We ran HSE06 on an O vacancy (charge +1; the missing O was bonded to 2 In, 1 Ga and 1 Zn; nearest metals Zn at 2.2 Å, In at 2.3 Å, In at 2.3 Å, Ga at 2.5 Å and Zn at 3.3 Å) in InGaZnO4 in the amorphous state (remark: not checked against measurements; a learned potential made the glass; the structure isn't a minimum in HSE06; it may ionize in a larger cell) and found that its energy relative to the mean of the two neighbouring charge states (positive if this form is never stable) is 0.40 eV.

When an O vacancy holding two H (charge +1; as H2; the missing O was bonded to 3 Ga; nearest metals Ga at 1.7 Å, Ga at 2.6 Å, Ga at 2.8 Å, Ga at 2.9 Å and Ga at 3.4 Å) in amorphous Ga-Zn mixed oxide with a molar Ga-to-Zn ratio of 5:1 is calculated with HSE06 (remark: not checked against measurements; a learned potential made the glass), the energy relative to the mean of the two neighbouring charge states (positive if this form is never stable) is 1.34 eV.

We ran HSE06 on an O vacancy (charge +1; the missing O was bonded to 4 Zn; nearest metals Zn at 1.7 Å, Zn at 2.1 Å, Zn at 2.1 Å, Zn at 2.6 Å and Zn at 3.2 Å) in amorphous Ga-Zn oxide (Ga:Zn = 1:2) (remark: not checked against measurements; a learned potential made the glass) and found that its energy relative to the mean of the two neighbouring charge states (positive if this form is never stable) is 0.51 eV.

When an O vacancy holding one H (charge 0; as H on metal; the missing O was bonded to 1 In and 3 Zn; nearest metals Zn at 2.0 Å, Zn at 2.2 Å, Zn at 2.3 Å, In at 2.4 Å and Zn at 2.7 Å) in amorphous In-Zn oxide (In:Zn = 1:2) is calculated with HSE06 (remark: not checked against measurements; a learned potential made the glass; it may ionize in a larger cell), the energy relative to the mean of the two neighbouring charge states (positive if this form is never stable) is 0.43 eV.

When an O vacancy (charge +1; the missing O was bonded to 2 In, 1 Ga and 1 Zn; nearest metals Zn at 1.9 Å, In at 2.2 Å, Ga at 2.4 Å, In at 2.6 Å and Zn at 3.1 Å) in amorphous 2:1:2 indium-gallium-zinc oxide is calculated with HSE06 (remark: not checked against measurements; a learned potential made the glass; it may ionize in a larger cell), the energy relative to the mean of the two neighbouring charge states (positive if this form is never stable) is 0.52 eV.

We ran HSE06 on an O vacancy (charge +1; the missing O was bonded to 2 In and 1 Ga; nearest metals Ga at 1.8 Å, In at 2.2 Å, In at 2.2 Å, Ga at 3.3 Å and Ga at 3.5 Å) in amorphous 1:1:2 indium-gallium-zinc oxide (remark: not checked against measurements; a learned potential made the glass; it may ionize in a larger cell) and found that its energy relative to the mean of the two neighbouring charge states (positive if this form is never stable) is 0.48 eV.

When an O vacancy (charge +1; the missing O was bonded to 3 In and 1 Zn; nearest metals Zn at 1.9 Å, In at 2.1 Å, In at 2.6 Å, In at 2.6 Å and In at 3.2 Å) in amorphous 2:1:3 indium-gallium-zinc oxide is calculated with HSE06 (remark: not checked against measurements; a learned potential made the glass; it may ionize in a larger cell), the energy relative to the mean of the two neighbouring charge states (positive if this form is never stable) is 0.34 eV.

We ran HSE06 on an O vacancy (charge +1; the missing O was bonded to 1 In and 2 Zn; nearest metals Zn at 1.8 Å, In at 2.0 Å, Zn at 2.3 Å, Zn at 3.4 Å and Zn at 3.5 Å) in amorphous In-Zn mixed oxide with a molar In-to-Zn ratio of 1:1 (remark: not checked against measurements; a learned potential made the glass) and found that its energy relative to the mean of the two neighbouring charge states (positive if this form is never stable) is 0.39 eV.

When an O vacancy (charge +1; the missing O was bonded to 2 Ga and 1 Zn; nearest metals Ga at 1.1 Å, Ga at 2.1 Å, Zn at 2.4 Å, Zn at 3.1 Å and Zn at 3.6 Å) in amorphous 1:3:6 indium-gallium-zinc oxide is calculated with HSE06 (remark: not checked against measurements; a learned potential made the glass), the energy relative to the mean of the two neighbouring charge states (positive if this form is never stable) is 1.39 eV.

We ran HSE06 on an O vacancy (charge +1; the missing O was bonded to 3 Ga; nearest metals Ga at 1.7 Å, Ga at 1.7 Å, Ga at 2.5 Å, Ga at 3.1 Å and Ga at 3.1 Å) in Ga2O3 in the amorphous state (remark: not checked against measurements; a learned potential made the glass) and found that its energy relative to the mean of the two neighbouring charge states (positive if this form is never stable) is 0.52 eV.

We ran HSE06 on an O vacancy (charge +1; the missing O was bonded to 2 Ga and 1 Zn; nearest metals Ga at 1.8 Å, Zn at 2.0 Å, In at 2.5 Å, Ga at 3.0 Å and Zn at 3.2 Å) in amorphous 2:3:1 indium-gallium-zinc oxide (remark: not checked against measurements; a learned potential made the glass; it may ionize in a larger cell) and found that its energy relative to the mean of the two neighbouring charge states (positive if this form is never stable) is 0.57 eV.

When an O vacancy (charge +1; the missing O was bonded to 1 In, 1 Ga and 2 Zn; nearest metals Ga at 1.8 Å, In at 2.0 Å, Zn at 2.6 Å, Zn at 2.8 Å and Zn at 2.9 Å) in amorphous In-Ga-Zn oxide (In:Ga:Zn = 3:1:2) is calculated with HSE06 (remark: not checked against measurements; a learned potential made the glass; the structure isn't a minimum in HSE06), the energy relative to the mean of the two neighbouring charge states (positive if this form is never stable) is 0.96 eV.